Simulation summary

| compound | symmetry | method | mean atomic volume [Å³ per atom] |
|---|---|---|---|
| La₃P₂ | R3̄m, No. 166 | PET-OMAD-S (machine-learned potential) | 30.4 |
| InSe | R-3m | rev-vdW-DF2 | 30.1 |
| ordered LaZn₂In₀.₂₅Ga₀.₇₅ | Fmm2, No. 42 | r2SCAN meta-GGA | 20.9 |
| AlAg₂SrSe₄ | I222, No. 23 | DFT (PBEsol) | 23.8 |
| Ni₂Y₂O₅ | P4₂/m, No. 84 | PET-MAD-S 1.6 (machine-learned potential) | 11.4 |
| ordered Ga₀.₅Al₀.₅P₀.₂₅Sb₀.₂₅As₀.₅ | Pm, No. 6 | r2SCAN+D3(BJ) | 23.4 |
| Mg2Rh2Al | P4/mbm | SevenNet-l3i5 (machine-learned potential) | 16.8 |
| ordered Ta₀.₇₅Nb₀.₂₅B | Pm3̄m, No. 221 | PET-OMat-S (machine-learned potential) | 12.2 |
| ordered Ta₀.₇₅Nb₀.₂₅Au₂ | Immm, No. 71 | HSE12s | 17.1 |
| Au₃AgHf | Amm2, No. 38 | DFT-LDA | 17.2 |
| CaSr₂AsPO₈ | R3m, No. 160 | DFT (PBEsol) | 12.9 |
| PtPd5Ag4 | P4/mmm | DFT (PBEsol) | 15.4 |
| In₉Rb₂Cs | I4̄m2, No. 119 | r2SCAN meta-GGA | 35.4 |
| PbCdRb₂ | Cmcm, No. 63 | PET-OMat-S (machine-learned potential) | 45.2 |
| Au₂Mg₃Ge₄ | C2/m, No. 12 | DFT (PBEsol) | 18.9 |
| CsNa2TaS4 | I-42m | r2SCAN meta-GGA | 29.6 |